{"formula": "intermetallic LaPdCuGa", "sg": "R3m", "xc": "PET-OMat-S (machine-learned potential)", "E_form [eV atom⁻¹]": -0.58}
{"formula": "Ba2CdP2 (barium cadmium phosphide)", "sg": "Cmc21", "xc": "DFT (PBEsol)", "E_form [eV atom⁻¹]": -0.90}
{"formula": "Sr3RhC3P2N", "sg": "Pm", "xc": "r²SCAN+rVV10", "E_form [eV atom⁻¹]": -0.45}
{"formula": "Y2PdCuAl4", "sg": "Amm2", "xc": "PET-OMAD-S (machine-learned potential)", "E_form [eV atom⁻¹]": -0.64}